Calculated properties

At the PET-MAD-S 1.6 (machine-learned potential) level, BaIn3 (Pm-3m) shows a Voigt–Reuss–Hill shear modulus of 19.26 GPa, a Hill-averaged Young's modulus of 47.88 GPa, a C11 of 50.93 GPa, a C12 of 21.15 GPa, a C44 of 22.87 GPa and a ν_H of 0.243.